Calculated properties

Calculations on an unsupported (010) nanosheet comprising 6 cationic layers of orthorhombic Pbcn-Hf$_{0.5}$Zr$_{0.5}$O$_{2}$ (hkl relative to a 4.9 Å × 5.7 Å × 5.2 Å cell, alternating Hf and Zr cation planes, each surface covered with 2 H$_{2}$O per 26 Å² cell) with HSE06 on r²SCAN+rVV10 geometries (remark: the same calculation in r2SCAN+rVV10 missed its lab check; the bare film is only metastable; it may have no barrier to the lower form; only metastable) yield an energy change from the bare film (per H2O taken up, negative if favorable) of -1.082 eV.